Calculated properties

## NaWN$_{2}$ [No. 194], neutral V$_{\mathrm{N}}$ center
r2SCAN meta-GGA results
vacancy-induced change in total magnetic moment: 4.64 μB